First-principles data

O vacancy near the (112̄0)-oriented 4H-SiC/SiO₂ interface, 4.7 Å deep in the a-SiO₂ layer measured from interface 2, bonded to 2 Si; HISS (remark: one site in one model; shallow levels aren't counted); stable charge with the Fermi level at the VBM of 4H-SiC 2 e; stable charge with the Fermi level at the CBM of 4H-SiC 0.00 e